Computed values

With HISS+SOC, we obtain for the (010) surface of WNiAl (Cmmm) (14.7 Å film) a near-Fermi-level density of states (DOS, window half-width ≈ 0.2 eV) of 0.532 states/eV per atom.
Calculations on the hexagonal Ni₃La₂Ge(11-20) surface (P-6m2, no. 187) (6.1 Å thin film) with DFT (r2SCAN) yield a near-Fermi-level density of states (DOS, window half-width ≈ 0.2 eV) of 1.120 states/eV per atom.
Calculations on the monoclinic Ni₃GeSi₂(100) surface (P2₁/m, no. 11) (11.4 Å thin film) with DFT (r2SCAN) yield a near-Fermi-level density of states (DOS, window half-width ≈ 0.2 eV) of 0.336 states/eV per atom.
With r2SCAN+SOC, we obtain for B2 PtSc (Pm-3m, no. 221) a near-Fermi-level density of states (DOS, window half-width ≈ 0.2 eV) of 0.486 states/eV per atom and a mean Fermi speed of 8.256 10⁵ m/s.
Calculations on the monoclinic Al₅Co₄Si(010) surface (C2/m, no. 12) (4.0 Å thin film) with DFT (r2SCAN) yield a near-Fermi-level density of states (DOS, window half-width ≈ 0.2 eV) of 0.797 states/eV per atom.
With PBEsol+D3, we obtain for the tetragonal Zn₂BaSi₂(100) surface (I4/mmm, no. 139) (8.9 Å thin film) a near-Fermi-level density of states (DOS, window half-width ≈ 0.2 eV) of 0.244 states/eV per atom.
With r2SCAN+SOC, we obtain for the monoclinic Hf₂Y₂N₃(001) surface (C2/m, no. 12) (16.4 Å thin film) a near-Fermi-level density of states (DOS, window half-width ≈ 0.2 eV) of 0.412 states/eV per atom.
With DFT (PBEsol), we obtain for the tetragonal AlNiCo₂(100) surface (I-4m2, no. 119) (5.4 Å thin film) a near-Fermi-level density of states (DOS, window half-width ≈ 0.2 eV) of 1.262 states/eV per atom, a spin polarization around the Fermi energy of -66.66 % and a largest on-site spin moment of 1.723 μB.
With DFT-LDA, we obtain for tetragonal Cu₂Pd (I4/mmm, no. 139) a near-Fermi-level density of states (DOS, window half-width ≈ 0.2 eV) of 0.281 states/eV per atom and a mean Fermi speed of 8.407 10⁵ m/s.
Calculations on the orthorhombic Zr₂Hf₂CN(100) surface (Cmmm, no. 65) (15.1 Å thin film) with GAM yield a near-Fermi-level density of states (DOS, window half-width ≈ 0.2 eV) of 0.608 states/eV per atom.
Calculations on the (110) surface of RuPt3 (P4/mmm) (5.8 Å film) with DFT (PBEsol) (remark: doubtful) yield a near-Fermi-level density of states (DOS, window half-width ≈ 0.2 eV) of 1.256 states/eV per atom.
With SG4, we obtain for the orthorhombic Co₅MoTi₆(010) surface (Cmmm, no. 65) (12.5 Å thin film) a near-Fermi-level density of states (DOS, window half-width ≈ 0.2 eV) of 0.782 states/eV per atom.
With r2SCAN+D3(BJ)+SOC, we obtain for the tetragonal Zr₅Sc₄(101) surface (I4/mmm, no. 139) (8.1 Å thin film) a near-Fermi-level density of states (DOS, window half-width ≈ 0.2 eV) of 1.253 states/eV per atom.
Calculations on the cubic Ga₂Mg₆N(111) surface (Fm-3m, no. 225) (19.8 Å thin film) with hybrid DFT (HSE06) yield a near-Fermi-level density of states (DOS, window half-width ≈ 0.2 eV) of 0.332 states/eV per atom.
With hybrid DFT (HSE06), we obtain for the tetragonal Ni₂Zr₂Sb(100) surface (P4/mbm, no. 127) (10.2 Å thin film) a near-Fermi-level density of states (DOS, window half-width ≈ 0.2 eV) of 0.441 states/eV per atom.
With r2SCAN+SOC, we obtain for V2WSi2 (P4/mbm) a near-Fermi-level density of states (DOS, window half-width ≈ 0.2 eV) of 0.708 states/eV per atom.
Calculations on the hexagonal Y₃Ca(10-10) surface (P6₃/mmc, no. 194) (12.6 Å thin film) with DFT-LDA yield a near-Fermi-level density of states (DOS, window half-width ≈ 0.2 eV) of 2.046 states/eV per atom.
Calculations on the orthorhombic Ag₃Au₄La₂(001) surface (Fmmm, no. 69) (21.7 Å thin film) with DFT (PBEsol) yield a near-Fermi-level density of states (DOS, window half-width ≈ 0.2 eV) of 0.523 states/eV per atom.
With DFT (r2SCAN), we obtain for the tetragonal V₃Ti(101) surface (P4/nmm, no. 129) (8.7 Å thin film) a near-Fermi-level density of states (DOS, window half-width ≈ 0.2 eV) of 1.266 states/eV per atom.
With N12, we obtain for the tetragonal PtIr₅(110) surface (P4/mmm, no. 123) (7.7 Å thin film) (remark: doubtful) a near-Fermi-level density of states (DOS, window half-width ≈ 0.2 eV) of 1.513 states/eV per atom.
With DFT (PBEsol), we obtain for the tetragonal InNb₃(110) surface (P4/mmm, no. 123) (7.2 Å thin film) a near-Fermi-level density of states (DOS, window half-width ≈ 0.2 eV) of 1.091 states/eV per atom.
Calculations on the tetragonal Ir₃Ru(110) surface (P4/mmm, no. 123) (9.5 Å thin film) with DFT-LDA (remark: doubtful) yield a near-Fermi-level density of states (DOS, window half-width ≈ 0.2 eV) of 1.007 states/eV per atom.
With optPBE-vdW, we obtain for the (10-11) surface of Sr2Ca2Zn3 (R-3m) (8.9 Å film) a near-Fermi-level density of states (DOS, window half-width ≈ 0.2 eV) of 0.805 states/eV per atom.
With DFT (PBEsol), we obtain for the tetragonal ScSbSe(110) surface (P4/nmm, no. 129) (13.4 Å thin film) (remark: doubtful) a near-Fermi-level density of states (DOS, window half-width ≈ 0.2 eV) of 0.507 states/eV per atom.
With TASK, we obtain for tetragonal Sn₂Al₂Ba (P4/nmm, no. 129) (remark: doubtful) a near-Fermi-level density of states (DOS, window half-width ≈ 0.2 eV) of 0.345 states/eV per atom.
With DFT (PBEsol), we obtain for the tetragonal AgPd₈(100) surface (I4/mmm, no. 139) (8.3 Å thin film) a near-Fermi-level density of states (DOS, window half-width ≈ 0.2 eV) of 1.952 states/eV per atom.
Calculations on the (100) surface of Mg5Zn4 (I4/mmm) (4.4 Å film) with DFT-LDA yield a near-Fermi-level density of states (DOS, window half-width ≈ 0.2 eV) of 0.470 states/eV per atom.
Calculations on the (0001) surface of HfPd3 (R-3m) (18.3 Å film) with DFT (r2SCAN) yield a near-Fermi-level density of states (DOS, window half-width ≈ 0.2 eV) of 0.138 states/eV per atom.
With WC, we obtain for the orthorhombic ZnPt₅Sc₂(100) surface (Pbam, no. 55) (8.3 Å thin film) a near-Fermi-level density of states (DOS, window half-width ≈ 0.2 eV) of 0.363 states/eV per atom.
With DFT (PBEsol), we obtain for the tetragonal Pd₂RhV₂(110) surface (I4/mmm, no. 139) (3.8 Å thin film) a near-Fermi-level density of states (DOS, window half-width ≈ 0.2 eV) of 1.196 states/eV per atom.
Calculations on the tetragonal BiAu₂BaSb(100) surface (P4/nmm, no. 129) (7.4 Å thin film) with r2SCAN+rVV10 yield a near-Fermi-level density of states (DOS, window half-width ≈ 0.2 eV) of 0.389 states/eV per atom.
With DFT (r2SCAN), we obtain for the orthorhombic Cu₅Sc₆Mg(010) surface (Cmmm, no. 65) (13.8 Å thin film) a near-Fermi-level density of states (DOS, window half-width ≈ 0.2 eV) of 0.741 states/eV per atom.